BaAg2GeSe3S (space group P1) | r2SCAN and r2SCAN+rVV10 | static k value: 12.1